DFT results

Formula, Space group, Functional, Remark, Mean altermagnetic splitting in HSE06 [eV]
NSr, "C2/m, No. 12", a test of r2SCAN's magnetic order (no splitting calculated), not an altermagnet, 0.000
Cr₂Mo₃N₆, "Cm, No. 8", a test of r2SCAN's magnetic order (no splitting calculated), "not an altermagnet, but too close in energy to one to be ranked", 0.000
NbO₅SiV, "C2/c, No. 15", a test of r2SCAN+U's magnetic order (no splitting calculated), not an altermagnet, 0.000
O₈Ti₃V₂, "P4₂/nnm, No. 134", hybrid DFT (HSE06), -, 0.048
FLiMnMoO₄, "P-1, No. 2", a test of r2SCAN's magnetic order (no splitting calculated), not an altermagnet, 0.000
AlO₄V₂, "Cm, No. 8", a test of r2SCAN+U's magnetic order (no splitting calculated), not an altermagnet, 0.000
LiNiO₂, "I4₁/amd, No. 141", hybrid DFT (HSE06), -, 0.025
CuF₃H₄N, "Pna2₁, No. 33", a study of an altermagnet's splitting in HSE06 (with r2SCAN's k-mesh correction), from a coarse k-mesh, 0.004
F₇MnV, "C2/m, No. 12", a test of r2SCAN+U's magnetic order (no splitting calculated), not an altermagnet, 0.000
Cu₃Mo₂O₁₀, "P2₁/c, No. 14", a test of r2SCAN+U's magnetic order (no splitting calculated), "not an altermagnet, but too close in energy to one to be ranked", 0.000
Cu2MoO5, P21/c, a test of r2SCAN+U's magnetic order (no splitting calculated), not an altermagnet, 0.000
Mn2GeO5, C2/c, a test of r2SCAN+U's magnetic order (no splitting calculated), not an altermagnet, 0.000
Cr₂NiS₄, "C2/m, No. 12", a test of r2SCAN's magnetic order (no splitting calculated), -, 0.000
AsGaMn₂O₃Sr, "I4mm, No. 107", a test of r2SCAN's magnetic order (no splitting calculated), not an altermagnet, 0.000
Cs₂F₈Ni₃, "C2/m, No. 12", a test of r2SCAN+U's magnetic order (no splitting calculated), not an altermagnet, 0.000
FeNi₆O₇, "P6₃/mmc, No. 194", a test of r2SCAN+U's magnetic order (no splitting calculated), not an altermagnet, 0.000
Mo₂O₅, "Pc, No. 7", a test of r2SCAN+U's magnetic order (no splitting calculated), not an altermagnet, 0.000
Cu₁₁O₂₆V₆, "P-1, No. 2", a test of r2SCAN+U's magnetic order (no splitting calculated), not an altermagnet, 0.000
AlGeO₁₀Ru₂Sr₂, "P2/c, No. 13", hybrid DFT (HSE06), -, 0.019
Br₃Fe, "R-3c, No. 167", a study of an altermagnet's splitting in HSE06 (with r2SCAN+U+rVV10's k-mesh correction), from a coarse k-mesh, 0.037
R-MnO₂, -, hybrid DFT (HSE06), -, 0.037
CuO, "P2₁/c, No. 14", hybrid DFT (HSE06), -, 0.022
SrCu2O3, I41/amd, a test of r2SCAN+U's magnetic order (no splitting calculated), not an altermagnet, 0.000
CuFeO(AsO4), Pnma, a test of r2SCAN+U's magnetic order (no splitting calculated), not an altermagnet, 0.000